tetragonal Sr2Ir2GaSi [P4mm, #99] was studied in r2SCAN, where its lattice constant a equals 4.249 Å, its lattice constant c equals 7.741 Å, its density equals 7.813 g/cm³, its mean distance to the nearest neighbour equals 2.687 Å and its mean distance from Si to its 4 nearest neighbours equals 2.397 Å.